Computed values

Sn(NH3)BrCl [Cm] by rev-vdW-DF2 → magnetic moment per atom 0.00 μB/atom
YTh4N5 [R-3m] by DFT-r2SCAN → magnetic moment per atom 0.00 μB/atom
PdAgAu [Cmmm] by DFT-r2SCAN → magnetic moment per atom 0.00 μB/atom
Pb2Bi2Ti4O13 [Imm2] by DFT-HSE06 → magnetic moment per atom 0.00 μB/atom
Y2Ni2O7 [Fd-3m] by DFT-r2SCAN → magnetic moment per atom 0.00 μB/atom
Nb2VO6 [P42/mnm] by DFT-r2SCAN → magnetic moment per atom 0.00 μB/atom
LaNiC [P42/mmc] by DFT-r2SCAN → magnetic moment per atom 0.00 μB/atom
AlSiHSe [P-3m1] by r2SCAN+rVV10 → magnetic moment per atom 0.00 μB/atom
BaIr2Sn2 [P4/nmm] by SCAN → magnetic moment per atom 0.00 μB/atom
Mo2O5F2 [Fmm2] by DFT-r2SCAN → magnetic moment per atom 0.00 μB/atom
ScOs2Sb [Fm-3m] by DFT-r2SCAN → magnetic moment per atom 0.00 μB/atom
RbTlCdSe3 [C2] by r2SCAN+rVV10 → magnetic moment per atom 0.00 μB/atom